First-principles data

nitrided SiO2 on the polar faces of 4H-SiC, Si atom (bonded to 4 O at 1.61 to 1.75 Å; 2.5 Å from the defect's centre; 4.6 Å into the amorphous SiO2 from the interface at the Si face (0001) of 4H-SiC) at an O vacancy (charge +1; spin moment 1 μB; 5.4 Å into the amorphous SiO2 from the interface at the C face (000-1) of 4H-SiC) in a stack | HSE06 hybrid DFT (remark: one small model of the interface; the carrier is trapped on other atoms nearby) | ground-state IAO charge of Si 1.85 e
HfO2/SiO2 on Si0.75Ge0.25(001) strained to Si, Si atom (bonded to 1 H at 1.55 Å, 2 Si at 2.36 to 2.38 Å and 1 P at 2.37 Å; bonded to the added H and P; 1.3 Å into the Si0.75Ge0.25 from the Si0.75Ge0.25/SiO2 interface at the channel's upper face) at P on Si's site with added H (charge 0; 1.9 Å into the Si0.75Ge0.25 from the Si0.75Ge0.25/SiO2 interface at the channel's upper face) in a stack | HSE06 hybrid DFT (remark: one small model of the interface; the alloy is an ordered stand-in) | ground-state IAO charge of Si 0.03 e